Simulation summary

W(110) (clean surface), C atom (in C6H15NSi; bonded to 2 H and C, and to 2 W of the surface) of reacted SiH3(NiPr2) (split into C6H16NSi (on W) and H (on W)), adsorption density 0.88 nm⁻² / r2SCAN on r2SCAN+rVV10 geometries (remark: other products may be lower) / ground-state Bader charge of C: -0.42 e / net Bader charge of the core-ionized carbon atom, core-hole charge included: -1.16 e / screening electrons gained by the adsorbate with the core hole (Bader count, which overstates charge transfer): 0.64
Cl-terminated Si<sub>0.5</sub>Ge<sub>0.5</sub>(100)-(2×1) (one Cl per dimer atom), recoil ejection of Cl from the surface, kick 25° from the outward normal at a random open azimuth to the Cl atom, which has 1 Cl-Ge bond to the surface and is outermost, 1.22 nm² cell at 0 K, one trajectory after a recoil of 4.577 eV / r2SCAN molecular dynamics / increase in potential energy at t = 12.35 fs: 0.77 eV / increase in potential energy at t = 27.36 fs: 1.85 eV / increase in potential energy at t = 45.75 fs: 2.69 eV / increase in potential energy at t = 72.04 fs: 3.27 eV / increase in potential energy at t = 102.73 fs: 3.44 eV / increase in potential energy at t = 142.47 fs: 3.59 eV
InGaZnO<sub>4</sub> (amorphous, bare surface), O atom (bonded to C, and to Zn of the surface) of intact adsorbed CO2, adsorption density 0.86 nm⁻² / r2SCAN ΔSCF on r2SCAN+rVV10 geometries (remark: its lab check passed, but had no case like this; one small patch, and a learned potential made the glass; a bond of the surface opens) / E<sub>B</sub>(O 1s) (adsorbate-free surface E<sub>vac</sub> = 0, calibrated to one experimental line): 537.95 eV / O 1s core-level shift with respect to the substrate line: 1.91 eV / initial-state contribution to the O 1s core-level shift relative to the substrate peak: 0.67 eV / core-hole screening contribution to the O 1s BE shift relative to the substrate signal: 1.24 eV
gaseous TiCpMe3⁺, doublet, rearranged, cation of: (cyclopentadienyl)trimethyltitanium / ωB97X-D3(BJ) / Hirshfeld charge of the titanium atom: 0.44 e / unpaired spin population on titanium from Hirshfeld analysis: 0.91
neutral Kr atom interacting with a neutral Sb atom in vacuum, lowest-energy state found, with respect to the isolated atoms / scalar-relativistic r2SCAN (remark: not checked against measurements) / interatomic potential energy U(r) at r = 3.5 Å: 0.091 eV / interatomic potential energy U(r) at r = 3.75 Å: 0.032 eV
a-InZnO (In:Zn = 5:1), O atom (neighbours In at 2.04 Å (which has 5 O), In at 2.05 Å (5 O), In at 2.09 Å (4 O); 2.63 Å from the defect) at interstitial H (charge -1; as H on metal; nearest metals In at 1.9 Å, In at 2.3 Å, Zn at 2.6 Å, Zn at 2.9 Å and In at 3.2 Å) / r2SCAN ΔSCF (remark: not checked against measurements; a learned potential made the glass; usually not the lowest form at this charge; without the cell's charged background, about 0.2 eV higher per unit of positive charge) / core-electron binding energy shift ΔCEBE of O 1s from the O mean in the defect-free film: -0.30 eV
H interstitial in amorphous In-Zn-O (In:Zn = 1:5), H attached to In at a distance of 1.78 Å, q = -1, no O closer to H than the one at 2.60 Å / r2SCAN (remark: a learned potential made the glass; this method's wavenumbers just missed their lab check) / wavenumber of the stiffest harmonic H mode: 1559 cm⁻¹ / QTAIM charge of H: -0.42 e
C interstitial near the SiO<sub>2</sub>/4H-SiC(1-100) interface, within the a-SiO<sub>2</sub> film, 5.7 Å away from interface no. 1, (1 O, 1 Si)-coordinated at net charge +2, (1 O, 2 Si)-coordinated at net charge -2 / HSE06 (remark: one site in one model; a metastable level; includes a wider rearrangement of the stack; this method missed its lab check; includes rebonding) / optical transition level for charge +1 → 0 above E<sub>V</sub> of 4H-SiC: 2.84 eV / relaxation energy after the vertical transition from charge +1 to 0: 2.45 eV / optical transition level for charge 0 → +1 above E<sub>V</sub> of 4H-SiC: -0.07 eV / relaxation energy after the vertical transition from charge 0 to +1: 0.46 eV / total mass-weighted displacement, +1/0: 5.8 amu^½ Å
nickel (111) surface with adsorbed NO, slab cell with a surface area of 0.85 nm² / rev-vdW-DF2 (remark: lies above a mixture of thinner and denser layers in rev-vdW-DF2) / work function for an areal density of 10.6 adsorbates per nm²: 6.40 eV / adsorbate Bader charge, averaged over the adlayer, at 10.6 adsorbates/nm²: -0.45 e
near-interface As dangling bond backed by Al, Ga and In (one each) in an Al<sub>2</sub>O<sub>3</sub> on As-terminated In<sub>0.5</sub>Ga<sub>0.5</sub>As(001) stack, 1.1 Å into the In0.5Ga0.5As from interface 1, the upper As-terminated (001) face of In0.5Ga0.5As against Al2O3, total charge 0, reaction: As• + H2 → As-H + H / HISS (remark: one path at one site in one model; the released atom ends up bonded, not free; more than one step, with one saddle converged; not checked against measurements) / E<sub>TS</sub> − E(DB⁰) − E(H<sub>2</sub>, gas): 1.21 eV
bare Mo(110) slab, MoCl5 adsorbed on a full inhibitor layer of isopropanol (bound by iPrOH → C3H7O* + ½ H2; 3.9 per nm²), less one molecule per cell,, in-plane cell area 1.54 nm² / r2SCAN+rVV10 (remark: the inhibitors move aside, over an unknown barrier) / minimum adsorbate–surface Mo–Mo distance: 2.54 Å / Mo height of the precursor above the pristine layer's top heavy atom: -1.6 Å / total Bader charge of the adsorbed molecule: -2.25 e
reaction RuCp2* + O* → Ru(Cp)* + cyclo[CH(O)CHCHCHCH]* on Ru(0001) precovered with 5.0 O per nm², slab cell with a surface area of 1.59 nm² / rev-vdW-DF2 (remark: this method missed its lab check on clean surfaces' barriers; a lower path, on which other bonds change too, may exist; the barrier may be too low, as DFT didn't follow the whole path; only an estimate, as no saddle converged) / activation barrier with respect to the separately adsorbed reactants: 1.94 eV
Pd<sub>2</sub>Si [P-62m], freestanding 0.9-nm-thick (0001)-oriented thin film, 5 layers of atoms, each face ending in palladium and silicon, cut 1.75 Å above the Pd/Si layer beneath / PBEsol on rescaled r2SCAN geometries / density of states at the Fermi level: 0.165 states/(eV atom)
ferroelectric orthorhombic HfO<sub>2</sub>, Ar<sub>i</sub> center / HSE06 (remark: the carriers may be the host's own; a lower state may be missing; a charge may not be stable; a further charge may be stable; this method missed its lab check) / maximum stable charge state: 4 e
β-Ga2O3 [C2/m], Ta on Ga's site, in its lowest form at each charge / DD-r2SCAN (remark: not checked against measurements) / relaxation volume at charge +2, Fermi level at the top of the valence band: 6.2 Å³ / ΔV<sub>rel</sub> (q = +2, E<sub>F</sub> = E<sub>C</sub>): 20.6 Å³ / biaxial strain coefficient of the formation energy ((001) plane, tensile strain positive) in charge state +2, Fermi energy at the valence-band maximum: -74 meV/% / dE^f/dε under [100] uniaxial tension, charge state +2, E<sub>F</sub> = E<sub>V</sub>: 3 meV/%
Au [Fm-3m], freestanding 1.75-nm-thick (110)-oriented thin film, conduction along [1-10] at 300 K, 12 atomic planes thick / r2SCAN (remark: not checked against measurements) / Sharvin conductance per unit width with E<sub>F</sub> shifted by -0.2 eV: 19.7 G₀/nm / Sharvin conductance per unit width with E<sub>F</sub> shifted by -0.1 eV: 20.0 G₀/nm / Sharvin conductance per unit width with E<sub>F</sub> shifted by +0.1 eV: 20.8 G₀/nm / Sharvin conductance per unit width with E<sub>F</sub> shifted by +0.2 eV: 20.9 G₀/nm
Al<sub>3</sub>Sc [Pm-3m], V_Al–O complex / RPBE on rescaled r2SCAN geometries (remark: not checked against measurements) / log10 of the vacancy concentration per host atom required to trap 50% of the O at 100 °C: -5.1 / log10 of the vacancy concentration per host atom required to trap 50% of the O at 400 °C: -3.1 / log10 of the vacancy concentration per host atom required to trap 50% of the O at 800 °C: -2.2
diamond cubic Si [Fd-3m], Ta on Si's site, charge 0, spin 1/2, about D2d symmetry, nucleus: Si with 4 Si at 2.36 Å, 6.66 Å from the atom with the most spin, mean of 8 alike / PBEsol on HSE06 geometries / net unpaired spin inside the atomic Voronoi polyhedron: 0.001 electrons
F_i in a-In-Ga-Zn-O (In:Ga:Zn = 3:2:1), fluoride site at q = -1, bond lengths F–Ga 2.04 Å and F–In 2.21 Å, E<sub>F</sub> at the CBM, referenced to ½F<sub>2</sub> / HSE06 (relaxed in HSE06) (remark: a learned potential made the glass; not checked against measurements; one site in one model) / defect formation energy E^f[X^q] for q = -1: -3.02 eV
SiFI3 adsorbed on the (111) facet of NiSi2 with Si as the terminating layer / rev-vdW-DF2 (remark: this method missed its lab check) / adsorption energy E<sub>ads</sub> (negative = bound): -0.67 eV / formation energy ΔE<sub>f</sub> with respect to gaseous HF, SiH<sub>4</sub>, HI and H<sub>2</sub>: -3.84 eV
B-Ta2O5 [C2/c], Gd on Ta's site / HSE06 (remark: the host's gap is unsure; 4f levels left out) / ε(0/2−) − E<sub>v</sub>: 1.21 eV / E<sub>c</sub> − ε(0/2−): 3.55 eV
0.463 at.% Te-substituted Ge (Fd-3m, impurity density 2.0×10²⁰ cm⁻³), neutral dopants in a periodic supercell, undoped r2SCAN lattice parameters, without SOC, CBM taken at L / LAK on r2SCAN geometries (remark: not checked against measurements; its carriers are neither clearly free nor bound) / lowest majority-spin CBM sublevel shift (doped minus undoped): -0.298 eV / spectral weight of the lowest sublevel of the split conduction band edge (majority spin): 15 % / majority-spin energy shift due to doping of the second-lowest-lying level of the split conduction band bottom: -0.026 eV / spectral weight of the second-lowest level into which the conduction band edge splits (majority spin): 75 % / shift on doping of the third-lowest level into which the conduction band edge splits (majority spin): 0.257 eV / spectral weight of the third-lowest level into which the conduction band edge splits (majority spin): 9 %
fcc Cu(111) / 3 atomic planes of hcp Ti(0001) / 7 atomic planes of N-terminated rock-salt TiN(111) / fcc Cu(111) junction, listed from the bottom up, matched at 13:9:9:13 surface cells, strained by up to 2.1%, each crystal's close-packed rows turned from the last one's by 14° then 0° then 14°, the two leads aligned / r2SCAN (remark: this method missed its lab check; an idealized interface) / work of adhesion (between the lower Cu and the Ti): 3.29 J/m² / work of adhesion (between the Ti and the TiN): 7.63 J/m² / W<sub>ad</sub> between the TiN and the upper Cu: 1.85 J m⁻²
a-SiO<sub>2</sub> with a surface OH coverage of 4.1 per nm², reaction AlMe3 → AlC2H6* + CH3* (AlMe3 = trimethylaluminium), lateral cell area 1.45 nm², under 10 Pa of gas / transition-state theory on r2SCAN+rVV10 (remark: this method missed its lab check on sticking probabilities; one patch of a glass that a learned potential made; the slab has a lower form; with estimated vibrations) / log10 of the site-normalized net reaction rate in s⁻¹ at 150 °C, with competing channels neglected: -19.9 / log10 of the site-normalized net reaction rate in s⁻¹ at 250 °C, with competing channels neglected: -16.3 / log10 of the site-normalized net reaction rate in s⁻¹ at 350 °C, with competing channels neglected: -13.9 / log10 of the site-normalized net reaction rate in s⁻¹ at 450 °C, with competing channels neglected: -12.1